First-principles data

crystal, symmetry, system, method, remark, result
CsReO₄, No. 62, "(001) surface plane, top layer O, then O and Re, from the bulk band edges", r2SCAN, -, ionization energy 8.09 eV
SrSi₇N₁₀, No. 7, -, r²SCAN with HSE06 band edges, -, n-type pinning energy below the conduction band minimum 1.01 eV
Sb₂S₃, No. 12, "Sn_Sb center, Wyckoff site 4i, x = 0.13, y = 0, z = 0.49", r²SCAN+rVV10 with HSE06 band edges, -, "no-phonon line energy for electron trapping by the defect in charge state 0 1.07 eV; d_FC (electron capture, initial charge state 0) 0.52 eV; mean energy of the phonons coupled to electron capture by a center of charge 0 24 meV; lower limit on the Huang–Rhys factor for electron capture by a center of charge 0 21.5; classical barrier for nonradiative electron capture in the 0 charge state 0.14 eV; peak emission energy E_em for electron capture at charge 0 (if radiative) 0.55 eV"
CaCuSb, No. 194, V_Cu center, r²SCAN with HSE06 band edges, "Its formation energy is below zero at every Fermi level, so either the crystal takes up this defect in bulk, or a competing phase that would limit it isn't listed", (-/0) charge transition level above the VBM 0.01 eV; (-/0) charge transition level below the CBM 0.29 eV
α-SnO, -, Cuᵢ center, r²SCAN+rVV10 with HSE06 band edges, -, (0/+) charge transition level above the VBM 0.26 eV; (0/+) charge transition level below the CBM 0.01 eV
MgZnSi₂P₄, No. 82, "(001) surface plane, top layer a half layer of MgSi, then 2 P, from the bulk band edges", HSE06, -, electron affinity 2.98 eV
InGa7N8, Cm, "Mg on In's site, in equilibrium with the phases into which the crystal would decompose", r²SCAN with HSE06 band edges, -, E_form at the VBM (q = 0) 1.53 eV; E_form at the VBM (q = -1) 1.65 eV
hcp Al, -, dilute Si dopant, r2SCAN, it replaces Al, enthalpy of dissolution of the solute from its elemental form 0.58 eV; volume change -2.5 Å³ per solute atom; vacancy–solute binding energy at the most strongly binding neighbor site 0.05 eV
chalcopyrite In₀.₅Al₀.₅As, No. 122, "V_As center, at the allowed chemical potentials that minimize its formation energy", r²SCAN+rVV10 with HSE06 band edges, further charges may be stable, defect formation energy at mid-gap 2.49 eV
BaYCuSe₃, No. 63, "(011) surface plane, top layer Cu, then Se, from the bulk band edges", r²SCAN+rVV10, -, electron affinity 4.08 eV
Cu₂ZnSi₀.₂₅Ge₀.₇₅Te₄, No. 121, random substitutional alloy, HSE06, -, calculated energy band gap 0.51 eV
BAs, -, "interstitial helium (Heᵢ) diffusion, zinc-blende, charge state 0", RPA+ on r²SCAN's orbitals, this method missed its lab check, barrier to long-range migration in 3D 1.28 eV
Sr₆HfO₈, No. 225, "(210) surface plane, top layer Sr₂O₂ (out of Sr₄O₂), then O, from the bulk band edges", HSE06, -, ionization energy 5.34 eV
Bi₃Ga₅O₁₂, No. 230, -, r²SCAN with HSE06 band edges, -, p-type doping limit above the VBM 0.83 eV; n-type pinning energy below the conduction band minimum 1.80 eV
SrCoRuO6, P312, "(10-11) surface, ending in half a plane of O over 2 O and Ru, from the bulk band edges", r²SCAN+U, -, ionization energy 6.75 eV
Ba₂HfO₄, No. 55, "oxygen vacancy hopping, ion charge: -2, path: the easiest", HSE06 on a learned potential's paths, -, E_mig 0.34 eV